First-principles data

optB88-vdW//r2SCAN+rVV10 run on bare (0001) face of ruthenium, reaction [C6H5N]H* + HfCpCl3 → [C6H5N]Hf(C5H5)Cl2* + HCl (HfCpCl3 = trichloro(cyclopentadienyl)hafnium) at a full inhibitor layer of aniline (bound by aniline → C6H6N* + ½ H2; 1.9 per nm²), 1.57 nm² of surface per supercell (remark: not checked against measurements; other bonds change too) finished: overall energy change of reaction from isolated reactants to isolated products = -0.74 eV
rev-vdW-DF2//r2SCAN+rVV10 run on Mo(110) surface, no adsorbates or surface termination groups, reaction Cl* + AlMe2* → AlMe2Cl (ligand's removal by a reducing agent's fragment; following AlMe2Cl → AlMe2* + Cl*; the grafted Al is bonded to three Mo of the surface), slab model with a 1.12 nm² lateral cell (remark: not checked against measurements) finished: overall reaction energy, products separated = 2.47 eV, ΔE_rxn (adsorbed products, before desorption) = 0.45 eV, desorption energy of the gaseous product = 2.02 eV
rev-vdW-DF2 run on reaction Ti(CH3CH(CH3)O)(NH3)* → Ti(CH3CH(CH3)O)* + NH3* on N/Ti-terminated TiN(100) (remark: this method puts whole depositions too far uphill) finished: reaction energy for separately adsorbed reactants and products = 0.40 eV
RPBE//r2SCAN+rVV10 run on Si(111), with one Cl on each top Si atom, etch step (*Si)2SiCl2 → the surface without it + SiCl2(g) (SiCl2 leaving; once the site has reacted with 1 HCl), 1.15 nm² cell (remark: r2SCAN+rVV10 missed its lab check on desorption; includes the strain of a crowded layer) finished: ΔE_rxn including desorption of the products = 0.20 eV, product desorption energy = -0.22 eV
optB88-vdW//r2SCAN+rVV10 run on bare (0001) face of cobalt, reaction SiMe2(NMe2)2 → C6H17N2Si* + H* (by C-H scission; SiMe2(NMe2)2 = bis(dimethylamino)dimethylsilane), 0.84 nm² of surface per supercell (remark: not checked against measurements) finished: reaction energy from the separated reactants to the adsorbed products, with the surface annealed = -1.27 eV
rev-vdW-DF2 run on surface reaction HCHO* → HCO* + H* on the Si-terminated MnP-type RhSi(011) surface (axes b < a < c) (remark: not checked against measurements) finished: reaction energy for separately adsorbed reactants and products = 0.41 eV
optB88-vdW//rev-vdW-DF2 run on the reaction AlH2(Me-amd)* → AlH(Me-amd)* + H* on Al-terminated θ-CuAl2(001), Me-amd: N,N'-dimethylacetamidinate (remark: this method puts whole depositions too far uphill) finished: reaction energy for separately adsorbed reactants and products = 0.16 eV
rev-vdW-DF2//r2SCAN+rVV10 run on silanol-terminated SiO2(101) in the α-cristobalite structure, αOH = 4.9 OH/nm² (single silanols only), reaction O-Mo(NtBu)2(NMe2)* + O → O-Mo(NtBu)2(NMeCH2)* + OH (hydrogen abstraction by a radical; following O-H* + Mo(NtBu)2(NMe2)2 → O-Mo(NtBu)2(NMe2)* + HNMe2; the grafted Mo is bonded to one O of the surface), slab model with a 1.63 nm² lateral cell (remark: not checked against measurements) finished: reaction energy after desorption of the gaseous product, relative to the separated reactants = -0.82 eV, reaction energy from separated reactants to separated products, best site found = -0.91 eV
rev-vdW-DF2 run on cyclo[CH(O)CHCHCHCHCH]* → C6H6* + O* on Ir(111) (remark: not checked against measurements) finished: reaction energy for separately adsorbed reactants and products = -0.51 eV
PBE0-D3(BJ) on r2SCAN+rVV10 geometries run on amorphous SiCN:H dielectric whose H atomic fraction is 39% (represented by Si36N22C28H54), reaction Si-N + HCl → Si-Cl + H-N of one molecule with one Si-N bond, lowest-lying among such bonds considered (remark: the same calculation in r2SCAN+rVV10 missed its lab check on reaction energies; the glass is a bond-switching model) finished: product-state energy with the free molecule plus empty glass as the zero of energy (negative = more stable) = -1.70 eV
rev-vdW-DF2//r2SCAN+rVV10 run on amorphous Si3N4 with 4.3 NH2 and 4.3 NH per nm², reaction N-H* + SiCl4 → N-SiCl3* + HCl, 1.16 nm² cell (remark: not checked against measurements; its edge-sharing tetrahedra may be unusually reactive; one patch of a glass that a learned potential made; the adsorbed by-product has given its proton to another atom; the slab has a lower form) finished: reaction energy from the separated reactants to the adsorbed products = -1.75 eV, desorption energy of the gaseous by-product = 1.26 eV
rev-vdW-DF2 run on the reaction Rh(CH2CHCH)(CO)2* → Rh(CO)2* + CH2CHCH* on Rh(111) (remark: this method puts whole depositions too far uphill) finished: reaction energy for separately adsorbed reactants and products = 0.06 eV
RPBE//rev-vdW-DF2 run on reaction N2* → 2 N* on Si-terminated C49-TiSi2(021) (axes a < c < b) (remark: not checked against measurements) finished: reaction energy for separately adsorbed reactants and products = -2.18 eV
r2SCAN on r2SCAN+rVV10 geometries run on amorphous phase of Hf2Si2O5N2, reaction Hf-O + HF → Hf-F + H-O of one molecule with one Hf-O bond, for a single 2.04 Å bond selected for its low transition-state energy, attacked Hf coordinated by 2 N and 3 O, leaving O by 3 Hf at 100° and 143° to that bond (remark: the same calculation in r2SCAN+rVV10 missed its lab check on reaction energies; a learned potential made the glass; the search is unsure in glasses with a metal; the attacked bond doesn't fully break) finished: product-state energy with the free molecule plus empty glass as the zero of energy (negative = more stable) = -0.93 eV
rev-vdW-DF2//r2SCAN+rVV10 run on bare (111) face of copper, reaction Hf(NMe2)4 → C8H23HfN4* + H* (by C-H scission; Hf(NMe2)4 = tetrakis(dimethylamido)hafnium) at a full inhibitor layer of 3-hexyne (bound by hexyne → C6H9* + ½ H2; 2.7 per nm²), 1.48 nm² of surface per supercell (remark: not checked against measurements; a product has no bond to the surface, and might desorb; the inhibitors move aside, over an unknown barrier) finished: reaction energy from the separated reactants to the adsorbed products = 0.90 eV
optB88-vdW//rev-vdW-DF2 run on the reaction Al(CH3CH(CH2)CH3)2(EtCp)* → Al(CH3CH(CH2)CH3)(EtCp)* + CH3CH(CH2)CH3* on Al-terminated RuAl(100) (remark: this method puts whole depositions too far uphill) finished: reaction energy for separately adsorbed reactants and products = 0.02 eV